HoPt (Pnma): theory against experiment

Formation energy
- experiment: -243.5 kJ/mol, or -1.262 eV/atom (formation enthalpy, 298 K, high temperature calorimetry)
- calculated, r²SCAN: -1.427 eV/atom